Computed values

the gas-phase dissociative ionization e⁻ + BBr3(NHMe2) → BBr3 + HNMe2⁺ + 2 e⁻; r²SCAN-D4//ωB97X-D3(BJ) (remark: not checked against measurements); thermodynamic threshold (T = 0 K): 9.31 eV
amorphous InGaZnO₄ with 6.9 OH/nm², band of the O-H stretch of weakly hydrogen-bonded OH bonded to Ga and W (one mode per cell) at the reacting site before the step O-WF5* + H2O → O-WF4(OH)* + HF (earlier: WF6 binds at O-H and loses F as HF), 1.2 nm² cell; PBEsol (remark: such values missed their lab check in r2SCAN+rVV10; one small patch, and a learned potential made the glass); harmonic frequency ω: 3516 1/cm
additional O atom in a-W₂N, in one cell, at the highest saddle of the easiest endless path, with nearby atoms W 1.94, W 1.97, W 1.99 Å away, without zero-point energy; PBEsol on rescaled r²SCAN geometries (remark: not checked against measurements; the glass itself settled at a site, which makes this unsure; a cell of the glass isn't fully settled; the settled glass's own saddles weren't calculated, which makes the barrier unsure; a most stable site has a host atom moved to another place, and a lower one may have been missed; for H in metallic glasses such barriers are mostly above the measured ones; a learned potential made the glass); activation energy for diffusion: 3.26 eV
rutile GeO2 (space group P42/mnm), Co on Ge's site, net spin 2 μB at charge -1 and 3 μB at charge -2, in a metastable form at charge -1; DD-r²SCAN (remark: a lower electronic state was found); (−/2−) CTL above the VBM: 3.01 eV; (−/2−) CTL below the CBM: 1.99 eV
amorphous In-Ga oxide (In:Ga = 1:5), O atom (bonded to 1 In and 2 Ga; 2.65 Å from the defect) (the higher in shift of 2 such) at interstitial H (charge -1; as H on metal; nearest metals Ga at 1.6 Å, In at 2.0 Å, In at 3.3 Å, Ga at 3.4 Å and Ga at 3.5 Å); r²SCAN (remark: not checked against measurements; a learned potential made the glass; usually not the lowest form at this charge; without the cell's charged background, about 0.2 eV higher per unit of positive charge; with the core hole its sign may differ); initial-state contribution to the O 1s binding energy shift from the average over O atoms in the defect-free film: -0.67 eV; initial-state O 1s core-level binding energy shift relative to the same atom in the defect-free structure: 0.05 eV
reaction 4 Pt(s) + B2H6(g) → 2 Pt2B(s) + 3 H2(g); rev-vdW-DF2 (remark: not checked against measurements); reaction energy from total electronic energies: -1.13 eV; reaction free energy ΔG(T = 200 °C, pi = 1 bar for each gas): -2.63 eV; reaction free energy ΔG(T = 300 °C, pi = 1 bar for each gas): -2.86 eV; reaction free energy ΔG(T = 400 °C, pi = 1 bar for each gas): -3.10 eV
theta-Al₂O₃, nearest-neighbor F_O–Ga_Al pair, charge 0, spin 1/2, on the Al site with 4 O at a mean 1.77 Å and the O site with 3 Al at a mean 1.83 Å, about Cs symmetry, nucleus: O with 2 Al at 1.74 to 1.82 Å and 1 Ga at 1.87 Å, 1.87 Å from the atom with the most spin, mean of 2 alike; PBEsol on HSE06 geometries (remark: this charge is never the stable one); ¹⁷O A_iso: -103 MHz; ¹⁷O anisotropic HFCC A_aniso (A∥ = A_iso + 2A_aniso): -10.7 MHz; ¹⁷O quadrupolar coupling constant CQ: 4.35 MHz; spin-up minus spin-down electron count in the atom's Voronoi cell: 0.074 electrons
clean (001) face of TiSi₂ in the C54 structure, Si atom (in CH3Cl2Si; bonded to C and 2 Cl, and to Si of the surface) of reacted SiMeCl3 (split into CH3Cl2Si (on Si and Ti) and Cl (on Ti)), coverage 0.64 per nm²; RPBE ΔSCF on r²SCAN+rVV10 geometries (remark: its lab check passed, but had no case like this; the thin slab distorts; the surface is metastable, as it has a lower form; other products may be lower); Si 2p3/2 BE (vs. EF, one-point calibration to experiment): 101.61 eV; binding energy offset of the silicon 2p3/2 photoemission peak from the substrate's own peak: 2.53 eV
silicon (100)-(2×1) surface with one OH group and one hydrogen atom per dimer and the groups lined up on one side of the row, band of the bend of OH bonded to Si (mixed with the Si-O stretch of OH bonded to Si; motion of the slab's own bonds; the lower in wavenumber of 2 such; one mode per cell) at the reacting site before the step O-H* + O-MoO2Cl* → (O)2MoO2* + HCl (earlier: MoO2Cl2 binds at O-H and loses Cl as HCl), 1.2 nm² cell; r²SCAN+rVV10 (remark: not checked against measurements); infrared intensity per cell for polarization perpendicular to the surface: 2.9 km/mol
2H-AlN, C_N, charge +5, C relaxed off the site, like an interstitial beside a vacancy, no free-carrier scattering, 1e20 defects/cm³, 300 K, relaxation-time approximation; HSE06 (partly with r²SCAN force constants) + T-matrix and Boltzmann transport (remark: the same calculation in r2SCAN missed its lab check on dopants that give free carriers; the defect's scattering is probably a little low; the force constants are rough); ν at 50% cumulative κL: 2.4 THz; MFP below which phonons contribute 50% of the lattice thermal conductivity: 650 nm
the gas-phase dissociative electron attachment e⁻ + Hf(OMe)4(OMe2) → Hf(OMe)3(OMe2)⁻ (as loosely held pieces) + OCH3; B2GP-PLYP-D3(BJ)//ωB97X-D3(BJ) (remark: not checked against measurements); thermodynamic threshold (T = 0 K): 5.11 eV
SiH₃-SiH₃ as a silicon cluster model, Si-Si bond oxidized by H₂O₂(aq), no further explicit waters, etchant at 1 mol/L, one-step oxidation; LC-ωPBE-D3(BJ)/SMD//B3LYP-D4 (remark: this method missed its lab check); Δ‡G at 25 °C (greatest increase from the reactants or any preceding local minimum): 175.0 kJ/mol; common logarithm of the transition-state theory (TST) rate per bond per second in 1 molar etchant at 25 °C: -17.9
S-decorated O vacancy near the interface of amorphous HfO₂ on amorphous SiO₂, 0.3 Å into the amorphous HfO2 from interface 1; r²SCAN (remark: one site in one model; a lower structure may be missing; includes a wider rearrangement of the stack; an unsure charge correction; not checked against measurements); binding energy Eb referenced to an isolated S atom, positive for a bound state, for the Fermi level at the valence band maximum of amorphous HfO₂: 2.43 eV
wurtzite ZnO with Ca on 8.33% of the cation sites, (0001) film at -1% biaxial strain, one quasi-random Zn44Ca4O48 cell, lowest unconstrained path found for polarization reversal in 48 formula units; r²SCAN+rVV10 (remark: not checked against measurements); ferroelectric switching barrier: 62.3 meV per formula unit
amorphous indium-gallium oxide (2:1 In:Ga), In atom (bonded to 5 O; to 6 O without the defect; 2.24 Å from the defect) at an O vacancy (charge +2; the missing O was bonded to 2 In and 1 Ga; nearest metals In at 2.2 Å, In at 2.2 Å, Ga at 2.9 Å, In at 3.1 Å and Ga at 3.2 Å); r²SCAN (remark: such values missed their lab check, which had only other elements; a learned potential made the glass); ¹¹⁵In C_Q: -194 MHz; quadrupolar asymmetry: 0.79
the aqueous cleavage of the Si-O bond of Si(OH)-O at a corner of the cage Si4O6, whose other corners bear H (a cluster model of SiO2) by water (helped by H3PO4), 3 further explicit waters, etchant at 1 mol/L, an alternative to the lowest path found, associative path; ωB97M-V/C-PCM//B3LYP-D4 (remark: this method missed its lab check); Δ‡G at 25 °C (greatest increase from the reactants or any preceding local minimum): 89.7 kJ/mol